Within HSE06 on r2SCAN+rVV10 geometries, Ce-doped monoclinic Hf0.5Zr0.5O2 (P21/c) with 6.25% of cation sites substituted (lattice-matched to the polar phase's (111) plane under +3% biaxial strain, own minimum-energy orientation, cation disorder from a single Hf15Zr15Ce2O64 SQS) (remark: not checked against measurements) is found to have an energy referenced to the polar Pca21 film of -41.1 meV per formula unit.